Computed values

PET-MAD-S 1.6 (machine-learned potential) predicts that Si2PN (space group P2/m) has a mixing energy relative to SiN and SiP in the Pnnm structure of 253.7 meV per atom.